crystal  case  method  remark  result
fcc Cu Σ3(112)[1-10] symmetrical tilt grain boundary with Ga solute  solute coverage of one atom per 0.63 nm²  RPBE  only its sign in r2SCAN was checked against measurements  free-surface minus interface segregation energy per solute atom (Rice-Wang, negative = embrittling), with the most stable site on either fracture surface -0.32 eV
fcc Rh Σ3(112)[1-10] symmetrical tilt grain boundary with Ni solute  solute coverage of one atom per 0.71 nm²  GGA-PBEsol  only its sign in r2SCAN was checked against measurements  free-surface minus interface segregation energy per solute atom (Rice-Wang, negative = embrittling), with the most stable site on either fracture surface -0.14 eV
Zn at a Σ = 5 (001) twist boundary in fcc Ir  solute coverage of one atom per 0.74 nm²  RPBE  only its sign in r2SCAN was checked against measurements  Rice-Wang change in cleavage work per impurity atom (negative when embrittling), impurity left in place on cleavage -0.48 eV
In segregant at the Ti-terminated Ru(0001)/TiN(111) coincidence interface  1 solute per 1.01 nm², 16:13 surface unit cell match, twist angle 13.9°, TiN strain 0.3% and 0.3%  GGA-PBEsol  the same calculation in r2SCAN missed its lab check; an idealized interface, with no sites tried inside the TiN; the conductor would break within itself first  Δ(2γ_int) per solute atom in the Rice-Wang model, solute on the Ru fracture surface (negative = embrittling) -1.67 eV